free-standing HfO₂ slab (parent phase: monoclinic P21/c, orientation: (001), cation layers: 6), Ba-doped on Hf sites in a 2×1 cell, 1 Ba and 1 O vacancy per 53 Å² cell, bare, dopants in the middle layers; one-shot HSE06 on r²SCAN+rVV10 orbitals and geometries (remark: not checked against measurements); solution energy (taking up rock-salt BaO and giving off monoclinic HfO2) 2.275 eV per Ba
unsupported 6-cation-layer slab model of the rutile (P42/mnm) TiO₂ (110) surface, 1 Ba_Ti and 1 V_O in a bare 2×1 cell of 38 Å², dopants in the first subsurface cation layer; LDA on r²SCAN+rVV10 geometries (remark: not checked against measurements); solution energy (taking up rock-salt BaO and giving off rutile TiO2) 0.120 eV per Ba; change on doping in the vacuum-level step (face near the dopants minus far face) 0.29 eV